SrAu2Ge2 (I4/mmm)
functional: DFT (r2SCAN)
formation energy per atom: -0.51 eV atom⁻¹

TaTe4 (tantalum tetratelluride) (P4/mcc)
functional: DFT (r2SCAN)
optical transmission window width above the lowest-energy plasmon: 0.09 eV
energy width of the hyperbolic regime: 0.09 eV
CIELAB chroma: 1
CIELAB lightness: 72
color coordinate a*: -1
b*: 0.00

ordered ScMg1.5Cd1.5 (R3m)
functional: DFT (r2SCAN)
intrinsic resistivity at 300 K: 13.4 micro-ohm cm

MgPd2Zn (I4/mmm)
functional: DFT (r2SCAN)
net magnetic moment μ: 0.00 μ_B/atom